Computed values

Mo(110) slab with a p(2×1) array of O adatoms in threefold-coordinated hollows (½ monolayer), N atom (in C6H18N3Ti; bonded to 2 C and Ti; one of 2 alike) of the adsorbed product of the step Ti(NMe2)4 → Ti(NMe2)3* + NMe2*, at a coverage of 0.89/nm² by r2SCAN ΔSCF on r2SCAN+rVV10 geometries (remark: not checked against measurements; the product may have lower forms) -> ΔBE(N 1s) relative to N bound to 2 C and Ti in TDMAT vapor, with the surface's pre-adsorption work function φ added 0.08 eV, initial-state part of the N 1s shift (relative to N bonded to 2 C and Ti in gaseous Ti(NMe2)4, after adding the adsorbate-free surface's work function) 1.82 eV, final-state (screening) part of the N 1s shift (relative to N bonded to 2 C and Ti in gaseous Ti(NMe2)4, after adding the adsorbate-free surface's work function) -1.74 eV
AlSb by PBEsol (partly with r2SCAN force constants) -> maximum phonon frequency 10.1 THz, direction-averaged vST 2.41 km/s, speed of sound of the fast TA branch averaged over all directions 2.78 km/s, orientation-averaged P-wave velocity VP 4.69 km/s
Al(CH3)3Cl* → Al(CH3)2Cl* + CH3* on Al-terminated Al3Ti(110) by rev-vdW-DF2 (remark: this method missed its lab check) -> activation energy (Ea) relative to the adsorbed reactant state 0.31 eV
otherwise H-saturated Si(110), reaction Ge2H6(g) → GeH3* + GeH3* (dissociative adsorption; GeH3 goes to the Si atom and GeH3 to the Ge atom) at two bonded surface atoms (bare Si and bare Ge), cell cross-section 1.25 nm² parallel to the surface by HSE06-D3(BJ)//r2SCAN+rVV10 with a ωB97M-V cluster correction (remark: r2SCAN+rVV10 missed its lab check on barriers; other bonds change too; the product isn't quite the equation's) -> energy barrier of the reverse step 1.18 eV
the aqueous cleavage of the Si-N bond of Si(NHSiH3)2F-NHSiH3 (a cluster model of silicon nitride) by water (helped by NH4⁺), 3 further explicit waters, etchant at 1 mol/L, associative path by LC-ωPBE-D3(BJ)/SMD//B3LYP-D4 (remark: this method missed its lab check; the change with temperature is unreliable; ωB97M-V's Si-N barriers are far below those from measured etch rates) -> log10 of the Eyring rate constant per bond (s⁻¹) at 80 °C and 1 M etchant 1.1
clean (110) surface of tungsten, reaction Hf(MeCp)2Me(OMe) → C14H19HfO* + H* (by C-H scission; Hf(MeCp)2Me(OMe) = methoxo(methyl)bis(methylcyclopentadienyl)hafnium) at a full inhibitor layer of pyridine (bound by pyridine → C5H4N* + ½ H2; 4.7 per nm²), cell footprint 1.48 nm² by rev-vdW-DF2//r2SCAN+rVV10 (remark: not checked against measurements; the inhibitors move aside, over an unknown barrier) -> energy of the transition state with respect to the separated reactants 2.16 eV, activation energy Ea referenced to the adsorbed state 2.76 eV, transition-state destabilization by the inhibitor (positive if raised), inhibited minus uninhibited surface at their respective best sites 4.56 eV
the gas-phase dissociative electron attachment e⁻ + Re(O)H → ReO⁻ + H by CCSD(T)//ωB97X-D3(BJ) (remark: not checked against measurements; some of this molecule's thresholds have a large triples correction; a ground state's spin is unsure) -> 0 K thermochemical limit for the reaction 1.66 eV
reactant complex of the gas-phase protolysis MoH2Cp2 + CH3OH → MoH(CH3O)Cp2 + H2, multiplicity = 1 by PBE0-D3(BJ)//ωB97X-D3(BJ) (remark: not checked against measurements) -> enthalpy change from the free reactants at 298 K -29.8 kJ mol⁻¹
V_O near the a-HfO2/a-In3GaZn2O8 interface, 0.5 Å into the amorphous In3GaZn2O8 from interface 2, total charge 0, reaction: the O vacancy + H2 → 2 H on its cations by r²SCAN (remark: one path at one site in one model; may include a change elsewhere in the stack; a lower spin state wasn't relaxed; not checked against measurements) -> apparent activation energy relative to the separated neutral site and gas-phase H2 1.65 eV
thermal ALD process for CoSi2 with CoCl2 as the first precursor and SiH4 as the second reactant on Si-terminated CoSi2(111), doses: 10 Pa for 2 s then 100 Pa for 10 s, with 5 s purges by a mean-field microkinetic model on RPBE//rev-vdW-DF2 (worse than guessing on published processes) (remark: this model missed its lab check; growth from the precursor alone may be false; some by-products' volatility is assumed; saturation is unsure, as dense layers rebuild the surface; self-limited growth, off the film's composition) -> net areal density of Co atoms added per cycle at 200 °C 15 atoms/nm², net areal density of Si atoms added per cycle at 200 °C 20 atoms/nm²
amorphous SiO2 with 4.1 OH per nm², etch step (*O)2SiF2 + COF2(g) → (*O)SiF3 + *OCOF (COF2 breaking the Si-O back bond; once the site has reacted with 1 HF), at the Si that starts bonded to F at 1.57, F at 1.58, O at 1.59 and O at 1.61 Å, whose 1.61 Å bond breaks, 1.45 nm² cell by RPBE//r2SCAN+rVV10 (remark: not checked against measurements; one patch of a glass that a learned potential made; one site of one small amorphous model; the surface is metastable, as it has a lower form) -> E_ads of the reactant (negative if bound) -0.06 eV, energy of reaction (infinitely separated reactants to product) -0.10 eV, energy of reaction from isolated reactants to product at the most favorable site sampled -0.31 eV
amorphous InGaZnO4, O atom (bonded to 1 In, 1 Ga and 1 Zn at 1.83 to 2.17 Å), defect-free, quenched sample 1 by LAK on r2SCAN geometries (remark: such values missed their lab check; a learned potential made the glass) -> oxygen-17 quadrupolar coupling C_Q 5.25 MHz
amorphous Ga-Zn oxide (Ga:Zn = 5:1), Ga atom (bonded to 4 O; 3.31 Å from the defect) at interstitial H (charge -1; as H on metal; nearest metals Ga at 1.6 Å, Ga at 2.5 Å, Ga at 2.8 Å, Ga at 3.0 Å and Ga at 3.3 Å) by r²SCAN (remark: such values missed their lab check; a learned potential made the glass; usually not the lowest form at this charge; the sign means little, as η is near 1) -> gallium-71 quadrupolar coupling C_Q -7.1 MHz, η (EFG) 0.90
reaction Ni(acac)2* → Ni(CH3C(O)CHC(CH2)O)(acac)* + H* on Ni/Si-terminated NiSi(111) precovered with 2.6 Si per nm², 1.54 nm² cell, acac: acetylacetonate by RPBE//rev-vdW-DF2 -> Ea,app (from the gas-phase reactant) 1.99 eV
the gas-phase dissociative electron attachment e⁻ + WCl3Br2 → WCl3Br⁻ + Br by B2GP-PLYP-D3(BJ)//ωB97X-D3(BJ) (remark: not checked against measurements) -> 0 K thermochemical limit for the reaction 0.19 eV
clean (100) facet of TiN, ordered monolayer of the thiol C11H24S (R-SH → RS* + ½ H2, R = undecyl), molecules packed at 3.74 per nm², 1 to a cell by r2SCAN+rVV10 on rev-vdW-DF2 geometries (remark: this kind of calculation missed its lab check; such changes were mostly too negative) -> change in work function after coating (Δφ) 1.09 eV
third transition state in the aqueous cleavage of the Y-O bond of Y(OH)2(H2O)-OY(OH)2(H2O) (a cluster model of Y2O3) by HF with H3O⁺, 3 further explicit waters, etchant at 1 mol/L, its parts already together, a path on which the metal first binds the new group; at this point: Y-O breaks by B3LYP-D4/C-PCM -> distance between the central Y and the leaving O 2.769 Å, modulus of the imaginary frequency ωi 105 cm^-1
P42/nmc tetragonal HfO2:(La,F), La on 6.25% of cation sites, F on 3.12% of anion sites, σ = 0, single SQS configuration, Hf30La2O62F2 by r2SCAN+rVV10 -> unit-cell volume per cation site 33.83 Å^3
intralayer W interstitial in freestanding monolayer 2H-WSe2 under 2% biaxial compressive strain by r2SCAN+rVV10+SOC (remark: the same atoms are lower as another defect; such values missed their lab check) -> (0/-) thermodynamic transition level above the valence band edge 1.62 eV, (0/-) thermodynamic transition level below the conduction band edge -0.20 eV, absolute (0/-1) transition level (vacuum level = 0) -3.40 eV, (-/2-) thermodynamic transition level above the valence band edge 2.10 eV, (-/2-) thermodynamic transition level below the conduction band edge -0.68 eV, absolute (-1/-2) transition level (vacuum level = 0) -2.92 eV
bare Co(0001), reaction Ru(tmm)(CO)3 → Ru(tmm)(CO)2* + CO* (Ru(tmm)(CO)3 = tricarbonyl(trimethylenemethane)ruthenium) at a full inhibitor layer of bis(dimethylamino)dimethylsilane (bound by SiMe2(NMe2)2 → SiC6H17N2* + ½ H2; 0.7 per nm²), 1.47 nm² cell by optB88-vdW//r2SCAN+rVV10 (remark: not checked against measurements; from a constrained structure, not a true saddle) -> energy of the transition state with respect to the separated reactants -2.06 eV, transition-state destabilization by the inhibitor (positive if raised), inhibited minus uninhibited surface at their respective best sites 0.16 eV
gaseous WO2Br, name: bromodioxotungsten by ωB97X-D3(BJ) -> W partial atomic charge (Hirshfeld) 0.74 e, charge on each oxygen atom by Hirshfeld partitioning -0.32 e, Br partial atomic charge (Hirshfeld) -0.09 e, Hirshfeld spin on W 0.97, spin population (Hirshfeld) of each oxygen atom 0.01, Hirshfeld spin on Br 0.01
the second transition state in the aqueous oxidation of the Si-Si bond of Si(SiH3)2(OH)-SiH3 (a cluster model of silicon) by H2O2, 6 further explicit waters, etchant at 1 mol/L, multistep oxidation; at this point: Si-O forms, Si-Si breaks, O-O breaks and 2 H transfers by ωB97M-V/SMD//B3LYP-D4 -> Wiberg bond order (WBO) of the silicon–silicon bond to the leaving group 0.68, IAO charge on the central Si atom 0.75 e, IAO charge on the leaving Si 0.26 e
an isolated pair of neutral Ge and Cs atoms, lowest electronic state found, positive if the Cs end is positive by scalar-relativistic r2SCAN -> dipole moment with the atoms 0.7 Å apart 1.01 D, dipole moment with the atoms 0.8 Å apart 1.18 D, dipole moment with the atoms 0.9 Å apart 2.08 D, dipole moment with the atoms 1 Å apart 2.96 D, dipole moment with the atoms 1.1 Å apart 3.61 D, dipole moment with the atoms 1.2 Å apart 4.04 D
Si, Os interstitial (Os_i), charge -1, spin 1/2, about D2d symmetry, nucleus: Si with 4 Si at 2.30 to 2.35 Å, 4.77 Å from the atom with the most spin, mean of 4 alike by DD-PBE0 on HSE06 geometries (remark: the isotropic part lacks core polarization) -> isotropic part of the ²⁹Si hyperfine tensor 4.59 MHz, ²⁹Si dipolar hyperfine coupling T (A∥ = a_iso + 2T) 0.22 MHz